Simulation summary

Within HISS, Ru3Nb2Mg (P4/mmm) (remark: without LO-TO splitting) is found to have a highest phonon wavenumber at q = 0 (without LO–TO splitting) of 357 1/cm.